At the r2SCAN with a full core hole level, an O atom (of a hydroxyl; neighbours Zn at 2.06 Å (which has 4 O), Zn at 2.07 Å (4 O), Zn at 2.12 Å (4 O); H at 0.972 Å; 0.97 Å from the defect) at interstitial H (charge +1; as a hydroxyl; nearest metals Zn at 2.3 Å, Zn at 2.4 Å, Zn at 2.5 Å, Zn at 2.8 Å and In at 3.3 Å) in amorphous indium zinc oxide with an atomic In:Zn ratio of 1:3 (1 eV broadening, energy scale calibrated to ZnO's measured peak) (remark: not checked against measurements; a learned potential made the glass; includes a lasting rearrangement of the glass) shows a peak cross-section of the O K-edge absorption (1st of 3 peaks) of 1.30 Mb, a peak cross-section of the O K-edge absorption (2nd of 3 peaks) of 1.30 Mb and a peak cross-section of the O K-edge absorption (3rd of 3 peaks) of 0.42 Mb.